DFT results

Formula, Space group, Case, Method, E_f [eV]
Be2SbI, "I-42d, No. 122", "neutral Be monovacancy (V_Be), Be-rich", DFT-r2SCAN, 0.29
NbSbO5, "P-1, No. 2", "neutral O monovacancy (V_O), O-rich", DFT-r2SCAN, 2.86